formula, theory, remark, result
Zn_1 on Cu(111), transition-state theory on r2SCAN+rVV10, "this method missed its lab check on barriers; only a scale, as the barrier is under 3 kT", rate per path of hopping in the easiest direction (25 °C) 1.9e+11 s⁻¹; rate per path of hopping in the easiest direction (100 °C) 2.9e+11 s⁻¹; rate per path of hopping in the easiest direction (250 °C) 4.7e+11 s⁻¹; rate per path of hopping in the easiest direction (400 °C) 6.2e+11 s⁻¹
Zn_1 on Mo(211), transition-state theory on PBEsol with r2SCAN+rVV10's prefactor, the same calculation in r2SCAN+rVV10 missed its lab check on barriers, rate per path of hopping in the easiest direction (25 °C) 9.4e+06 s⁻¹; rate per path of hopping in the easiest direction (100 °C) 1.1e+08 s⁻¹; rate per path of hopping in the easiest direction (250 °C) 2e+09 s⁻¹; rate per path of hopping in the easiest direction (400 °C) 9.6e+09 s⁻¹
Pd_1 on Pt(100), transition-state theory on r2SCAN+rVV10, this method missed its lab check on barriers, rate per path of hopping in the easiest direction (25 °C) 0.010 s⁻¹; rate per path of hopping in the easiest direction (100 °C) 7.9 s⁻¹; rate per path of hopping in the easiest direction (250 °C) 16000 s⁻¹; rate per path of hopping in the easiest direction (400 °C) 1.1e+06 s⁻¹
single Cu adatom on Ta(110) with 0.25 ML Ge substituted into the top layer, transition-state theory on RPBE with r2SCAN+rVV10's prefactor, "not checked against measurements; the adatom is metastable, as it's lower once it enters or rearranges the surface; the clean slab's structure differs between functionals; the added element's arrangement is assumed", rate per path of hopping in the easiest direction (25 °C) 2.4e+06 s⁻¹; rate per path of hopping in the easiest direction (100 °C) 4.3e+07 s⁻¹; rate per path of hopping in the easiest direction (250 °C) 1.1e+09 s⁻¹; rate per path of hopping in the easiest direction (400 °C) 6.8e+09 s⁻¹
one W adatom on the Al(111) surface biaxially compressed by 1.5%, transition-state theory on RPBE, "not checked against measurements; the adatom is metastable, as it's lower once it enters or rearranges the surface; the prefactor is assumed, and may be tenfold off", rate per path of hopping in the easiest direction (25 °C) 1.9e+11 s⁻¹